Computed values

With LAK on r²SCAN geometries, we obtain for an O atom (bonded to 1 Ga and 3 Zn; 2.86 Å from the defect) at an O vacancy holding two H (charge +2; as one H on metal and a hydroxyl; the missing O was bonded to 1 Ga and 3 Zn; nearest metals Ga at 1.7 Å, Zn at 2.1 Å, Zn at 2.3 Å, Zn at 2.9 Å and Ga at 3.4 Å) in amorphous GaZnO_x (Ga/Zn = 1/2) (remark: such values missed their lab check; a learned potential made the glass) a C_Q (e²qQ/h) of ¹⁷O of 3.20 MHz.

Calculations on an ordered monolayer of the thiol C6H6S (R-SH → RS* + ½ H2, R = phenyl) on bare W(110) surface (4.04 molecules per nm², 2 per cell) with rev-vdW-DF2 (remark: this kind of calculation missed its lab check; a ring has leant over, and binds through its carbons) yield a monolayer thickness (top atom of the uncoated surface to top atom of the molecules, excluding H) of 5.0 Å.

With r2SCAN meta-GGA, we obtain for Bi substituting for In in c-In2O3 (C2-symmetric In site, charge +2) an interatomic separation r(Bi-O) for the 2 O atoms closest to Bi of 2.10 Å, a stretching force constant between bismuth and each of its 2 nearest oxygen atoms of 10.3 eV/Å², a distance from Bi to each of its 3rd to 4th closest O neighbors of 2.14 Å, a spring constant for stretching between bismuth and the 3rd to 4th closest oxygen atoms of 8.2 eV/Å², a distance from Bi to each of its 5th through 6th closest O neighbors of 2.17 Å and a Bi–O stretching force constant for the 5th to 6th nearest O atoms of 6.7 eV/Å².

Calculations on the reaction O(surface) + 1/2 S2(g) → S(surface) + 1/2 O2(g) on initially bare α-MoO3(010), after replacing 1.5 O per nm² by S (1.29 nm² cell) with RPBE//r²SCAN+rVV10 (remark: not checked against measurements; the slab may be too thin) yield a mean differential reaction energy over the range from zero to this coverage of 1.65 eV.

With r²SCAN+rVV10, we obtain for a 6-atom Nb cluster on bare ZrN(100) (lowest form found, unreacted with the surface) (remark: this method missed its lab check) an energy released per atom when isolated adatoms aggregate into the cluster (positive if exothermic) of 1.63 eV, an energy to remove one atom from the cluster as an isolated adatom of 2.37 eV, an E_form per atom (vs. bulk metal) of 1.25 eV, an E_b/n relative to isolated gas-phase atoms (positive = bound) of 5.51 eV, an energy required to break up into separate 4- and 2-atom clusters on the surface of 1.71 eV and an energy required to break up into separate 3- and 3-atom clusters on the surface of 3.27 eV.

With HSE06 hybrid DFT, we obtain for CoYGe2 (No. 63) (remark: not checked against measurements; this method has a lower state, which isn't used) an A_FS (sum of spin-up and spin-down) of 22.3 Å⁻², a mean Fermi velocity v_F of 7.58 ×10⁵ m/s and a density of states at the Fermi level of 0.326 states/(eV atom).

With r²SCAN+rVV10 with HSE06 band edges, we obtain for Bi on Cd's site in wurtzite CdSe (P63mc) (in the growth that favours it most, with chemical potentials relative to the elements of 0 eV for Bi and -0.72 eV for Cd) (remark: not checked against measurements) a formation energy E_f of the defect with charge +1 for a Fermi level at the top of the valence band of -0.34 eV and a formation energy (E_F = E_g/2) of 0.45 eV.

With optB88-vdW//rev-vdW-DF2, we obtain for the reaction SiHCl3* → SiCl3* + H* on Ni-terminated δ-Ni2Si(100) (axes b < a < c) precovered with 22.9 Ni per nm² (1.05 nm² cell) (remark: the same calculation in rev-vdW-DF2 missed its lab check on clean surfaces' barriers; an adsorbed state may be short-lived; it may split as it lands; the saddle is mainly another motion than the bond's breaking) an E_a from the adsorbed reactant of 0.03 eV.